PBEsol gives ZnCdSSe (space group No. 160) a lattice parameter a of 4.047 Å, a c lattice constant of 19.87 Å, a ρ of 5.105 g/cm3 and a mean nearest-neighbour distance of 2.398 Å.
optB88-vdW predicts that AlLiS2 (space group No. 166) has a lowest zone-centre optic mode frequency (negative when imaginary) of 182.5 1/cm.